Computed values

Au3 Co2 Fe2 Pd5 (space group Cm)
functional: PBEsol
average DOS within approximately ±0.4 eV of the Fermi level: 0.868 states/eV per atom
near-E_F spin polarization: -60.15 %
largest local magnetic moment (spin contribution): 3.114 Bohr magnetons

NpSi2 (space group C2/c), +4.5% biaxial strain in the (001) plane
functional: PBEsol+SOC
average DOS within approximately ±0.4 eV of the Fermi level: 1.674 states/eV per atom
largest local magnetic moment (spin contribution): 3.095 Bohr magnetons
magnitude of the largest atomic orbital magnetic moment: 2.834 Bohr magnetons